First-principles data

Compound  Symmetry  Case  Functional  DOS within ~0.4 eV of E_F [states/eV per atom]
PdAu2In  I-4m2  -  r2SCAN+SOC  0.341
La2Pd5Zn2  P4/mmm  substitutional Ba impurity at the La site (Ba_{La}) (16-fold site), 1 of 8 replaced  HSE06  0.352
Ru2O5  C2/c  P substituting for O (site 2 of 3), 1 in 20  BLYP  0.638
Mo4AgCuAl10  Pmmm  -  PBEsol  0.226